DFT results

Compound  Space group  System  Functional  Remark  Result
rhombohedral AlLaO₃  R-3c  complex formed by a vacancy on the O sublattice and a N dopant on an O site, energetically preferred configuration in each charge state  DFT (r2SCAN)  not checked against measurements  trap level E_t − E_v (0/-) 3.36 eV
zinc blende Al0.75Sc0.25N with Mg on 2.08% of the cation sites and Zr on 2.08% of the cation sites  -  stress-free, one quasi-random Al34Sc12ZrMgN48 cell  DFT (PBEsol)  not checked against measurements  unit-cell parameter a 4.513 Å
B substituting for Si at the metastable form of the coincidence interface of C54 TiSi2(001) with N-terminated TiN(111)  -  1.38 nm² per solute atom, 7:19 coincidence of surface unit cells, 4.2° in-plane rotation, strain in TiN of -3.1% and -3.6%, a-axis shortest and c-axis longest  RPBE  not checked against measurements; an idealized interface, with no sites tried inside the TiN; the clean interface may be only metastable; the solute relaxes over 1 Å off that site  energy of the solute at its most stable segregation site minus that on a substitutional site in bulk TiSi₂ -1.49 eV
vacancy-compensated Tb-doped Pca2₁ Hf₀.₅Zr₀.₅O₂, Tb on 6.25% of cation sites and vacancies on 1.56% of O sites  -  relaxed lattice parameters and positions (zero stress), one Hf₁₅Zr₁₅Tb₂O₆₃ SQS, no configurational averaging  r²SCAN+rVV10  not checked against measurements  mean optical dielectric constant 4.83
polar orthorhombic (Pca21) HfO2 with Tb on 6.25% of the cation sites and compensating vacancies on 1.56% of the O sites  -  stress-free, one quasi-random Hf30Tb2O63 cell, uniform polarization reversal with oxygen crossing the cation planes, through Pbcm  DFT (r2SCAN)  the same calculation in r2SCAN+rVV10 missed its lab check; real films switch at far lower fields  intrinsic coercive field from the maximum slope of the switching path, forward 19.2 MV/cm; intrinsic coercive field from the maximum slope of the switching path, backward 19.0 MV/cm
Si-I  -  complex formed by S on a lattice site and Ge on a lattice site, S = 1/2 center, net charge +1, symmetry ~C3v  DD-PBE0 on HSE06 geometries  -  N↑ − N↓ summed over all Ge atoms 0.29 electrons; N↑ − N↓ summed over all S atoms 0.05 electrons; N↑ − N↓ summed over all Si atoms 0.65 electrons
reaction TiBr4* → TiBr3* + Br* on Al-terminated γ-TiAl(110) precovered with 8.8 H per nm²  -  1.37 nm² surface supercell  RPBE//rev-vdW-DF2  -  energy barrier for the surface reaction from the adsorbed initial state 0.30 eV; E_a,app (from the gas-phase reactant) -1.12 eV; ΔE_a,app (covered − clean), with gas-phase reference states -0.23 eV
Si3N4 on the polar faces of Al0.25Ga0.75N  -  N atom (bonded to 1 N at 1.64 Å, 2 Si at 1.77 to 1.82 Å and 1 Ga at 2.06 Å; 2.7 Å from the defect's centre; 1.4 Å into the amorphous Si3N4 from the interface at the metal face (0001) of Al0.25Ga0.75N) at an N dangling bond (backed by two Si and one Ga) (charge +1; 1.3 Å into the amorphous Si3N4 from the interface at the metal face (0001) of Al0.25Ga0.75N) in a stack  PBEsol ΔSCF on HSE06 geometries  atoms' shifts narrowly missed their lab check; one small model of the interface; includes a wider rearrangement of the stack; includes this model's interface dipole  shift in the nitrogen 1s core-electron binding energy from its mean inside the pristine Al₀.₂₅Ga₀.₇₅N 1.86 eV; N 1s binding energy shift due to initial-state effects, relative to the line averaged over the Al₀.₂₅Ga₀.₇₅N interior before the defect is introduced 1.76 eV; ΔE_B(N 1s), final-state component, referred to the average line inside the Al₀.₂₅Ga₀.₇₅N in the defect-free structure 0.10 eV
wet-chemical oxidation of the Ge-Ge bond in a Ge(OH)₃-GeH₃ cluster representing germanium by aqueous ClO⁻  -  one-step oxidation, [etchant] = 1 M, 3 extra explicit H2O  ωB97M-V/C-PCM//B3LYP-D4  this method missed its lab check  free energy of the pre-reaction complex with respect to the isolated reactants at 25 °C 13.8 kJ/mol; Gibbs energy of the transition state relative to the separated reactants (2 Ge-O bonds form, Ge-Ge breaks and O-Cl breaks, 25 °C) 69.1 kJ/mol; G_rel of the product complex (25 °C, reference: infinitely separated reactants) -345.7 kJ/mol
tetragonal AlN₂Ti  I4₁/amd  V_Ti–He complex, 6 N adjacent to He, one Al atom relocated from its regular position to one of the Ti sites  RPBE on rescaled r²SCAN geometries  not checked against measurements; the lone vacancy reconstructs, with one Al atom moved from its own site to a site of Ti  ZPE-uncorrected E_bind(He_i–vacancy) with attraction taken as positive 3.78 eV; zero-point-corrected vacancy binding energy E_bind of interstitial He (ZPE from r2SCAN, positive when binding is favorable) 3.82 eV
Zr–O bond cleavage by F⁻ in the zirconium silicate cluster model ZrF₃-OSi(OH)₃ in aqueous solution  -  microsolvated by 3 extra waters, 1 mol/L etchant, metal binds the entering ligand first  ωB97M-V/C-PCM//B3LYP-D4  this method missed its lab check; no saddle was found, so a constrained structure stands in for it; includes the metal's uptake of water; the metal may hold too few waters; forms with a further bridge, which can be much lower, were left out  Gibbs free energy of TS3 (Zr-O bond cleavage) relative to the separated reactants at 25 °C -87.3 kJ/mol
hydroxyl-covered (0001) face of alpha-Al₂O₃ bearing 15.3 bridged OH groups per square nanometre  -  C atom (in a molecule with no bond to the surface; bonded to H, 2 C and Ru; one of 4 alike) of intact adsorbed tricarbonyl(1,3-cyclohexadiene)ruthenium, areal coverage of 0.73 per square nanometer  r²SCAN ΔSCF on r²SCAN+rVV10 geometries  its lab check passed, but had no case like this  C 1s BE (vs. E_vac of the adsorbate-free surface, one-point calibration to experiment) 289.25 eV